Computed values

Crystal, Space group, Method, Result
CoNi3Pt4, I4/mmm, MS0, total magnetic moment per atom 0.81 μ_B/atom
Pb2S3, P21/c, r2SCAN meta-GGA, volume 25.9 Å³/atom